formula  system  theory  remark  binding energy of occupied level 25, counted from the highest, with levels of like energy grouped [eV]  binding energy of occupied level 26, counted from the highest, with levels of like energy grouped [eV]  binding energy of occupied level 27, counted from the highest, with levels of like energy grouped [eV]  binding energy of occupied level 28, counted from the highest, with levels of like energy grouped [eV]  binding energy of occupied level 29, counted from the highest, with levels of like energy grouped [eV]  binding energy of occupied level 30, counted from the highest, with levels of like energy grouped [eV]
gaseous Rh(acac)(cod)  name: (acetylacetonato)(1,5-cyclooctadiene)rhodium  G0W0@ωB97X-D3(BJ)//ωB97X-D3(BJ)  not checked against measurements  16.2  16.4  17.0  17.3  17.9  19.0
gaseous Rh(hfac)(CO)  name: carbonyl(hexafluoroacetylacetonato)rhodium  G0W0@ωB97X-D3(BJ)//ωB97X-D3(BJ)  not checked against measurements  21.2  22.3  24.0  24.8  25.8  33.0